Simulation summary

VSe₂ (P6̄m2, hexagonal) was studied in r²SCAN+D3(BJ), where its magnetic moment equals 0.33 Bohr magnetons per atom. Within vdW-DF-cx, a Cr₃Rh₇(110) slab (C2/m, monoclinic) (thickness t = 14.4 Å) (remark: not the ground state) is found to have a magnetic moment of 0.48 Bohr magnetons per atom. Within DFT (LDA), TiInAl2N4 (Pm) is found to have a magnetic moment of 0.07 Bohr magnetons per atom. a BaVS₃(110) slab (Cmc2₁, orthorhombic) (thickness t = 11.5 Å) was studied in DFT-PBEsol, where its magnetic moment equals 0.09 Bohr magnetons per atom. Within DFT-PBEsol, a Co₅Si(101) slab (P4/mmm, tetragonal) (thickness t = 9.9 Å) is found to have a magnetic moment of 1.09 Bohr magnetons per atom. a CsCrVCl₆(112̄0) slab (P312, trigonal) (thickness t = 12.4 Å) was studied in DFT-PBEsol, where its magnetic moment equals 0.67 Bohr magnetons per atom. Within DFT (LDA), MnAuCuAl (F4̄3m, cubic) is found to have a magnetic moment of 0.89 Bohr magnetons per atom. a NpS₂(001) slab (P4/nmm, tetragonal) (thickness t = 7.5 Å) was studied in DFT (LDA), where its magnetic moment equals 1.17 Bohr magnetons per atom. Within r²SCAN+rVV10, K2MnH6 (Fm-3m) is found to have a magnetic moment of 0.33 Bohr magnetons per atom. a Pb₂FeBiO₆(010) slab (C2/m, monoclinic) (thickness t = 8.5 Å) was studied in DFT-r2SCAN (remark: not the ground state), where its magnetic moment equals 0.37 Bohr magnetons per atom. Within HISS, MnSbTe (P3m1, trigonal) is found to have a magnetic moment of 1.00 Bohr magnetons per atom. Within DFT-HSE06, NdPdGe₂ (Cmcm, orthorhombic) is found to have a magnetic moment of 0.78 Bohr magnetons per atom. Within HSE03, TbH₂O₂Cl (P2₁/m, monoclinic) (remark: not the ground state) is found to have a magnetic moment of 1.00 Bohr magnetons per atom. A sheet of CrSb3S8 (R-3m) (1 layer) was studied in vdW-DF-C09, where its magnetic moment equals 0.09 Bohr magnetons per atom. a wolframite NiWO₄(010) slab (thickness t = 16.9 Å) was studied in DFT-r2SCAN (remark: not the ground state), where its magnetic moment equals 0.33 Bohr magnetons per atom. Within EV93, a V₃Co₇(100) slab (C2/m, monoclinic) (thickness t = 12.4 Å) (remark: doubtful) is found to have a magnetic moment of 0.28 Bohr magnetons per atom. Within DFT-HSE06, Ni2Cu (C2/c) (remark: doubtful: the cells may be in different spin or electronic states, so their differences needn't come from the stated change) is found to have a magnetic moment of 0.59 Bohr magnetons per atom. The (010) surface of Ti5TaCo6 (Cmmm) (6.3 Å film) was studied in DFT-PBEsol, where its magnetic moment equals 0.00 Bohr magnetons per atom. a Fe₇Co(100) slab (I4/mmm, tetragonal) (thickness t = 4.0 Å) was studied in DFT-r2SCAN, where its magnetic moment equals 2.69 Bohr magnetons per atom. Within DFT-r2SCAN, a ZrVSe₄(100) slab (P2₁, monoclinic) (thickness t = 11.1 Å) is found to have a magnetic moment of 0.18 Bohr magnetons per atom. The (001) surface of BiMnO3 (Pnma) (8.1 Å film) was studied in DFT-r2SCAN, where its magnetic moment equals 0.80 Bohr magnetons per atom. Within HISS, the (001) surface of NpN (Fm-3m) (4.8 Å film) (remark: doubtful: the cells may be in different spin or electronic states, so their differences needn't come from the stated change) is found to have a magnetic moment of 1.98 Bohr magnetons per atom. a Ru₄FeIr₄(101) slab (I4/mmm, tetragonal) (thickness t = 3.4 Å) was studied in DFT-r2SCAN, where its magnetic moment equals 0.85 Bohr magnetons per atom. a MnAu₂Sn₆(100) slab (Immm, orthorhombic) (thickness t = 9.0 Å) was studied in DFT-HSE06, where its magnetic moment equals 0.38 Bohr magnetons per atom. Within PBEsol+SOC, Fe3Ir8 (C2/m) is found to have a magnetic moment of 0.63 Bohr magnetons per atom. Within PBEsol+SOC, a sheet of CoFCl (P21/m) (2 layers) is found to have a magnetic moment of 1.00 Bohr magnetons per atom. Within MS1, NdAgSn (P6₃mc, hexagonal) is found to have a magnetic moment of 1.11 Bohr magnetons per atom. VFe₂NiPt₂ (I4mm, tetragonal) was studied in DFT-r2SCAN, where its magnetic moment equals 1.12 Bohr magnetons per atom. a VTlF₂(112̄0) slab (R3̄m, rhombohedral) (thickness t = 8.2 Å) was studied in DFT-r2SCAN, where its magnetic moment equals 0.76 Bohr magnetons per atom. Within HISS, Co₃PdNi₆ (P2₁/m, monoclinic) is found to have a magnetic moment of 1.13 Bohr magnetons per atom. Within DFT-r2SCAN, a ThCo₂P₂(100) slab (P4/nmm, tetragonal) (thickness t = 4.0 Å) is found to have a magnetic moment of 0.00 Bohr magnetons per atom. A freestanding sheet of CrPS₃Te (C2/m, monoclinic) (N = 2 layers) was studied in rVV10, where its magnetic moment equals 0.50 Bohr magnetons per atom.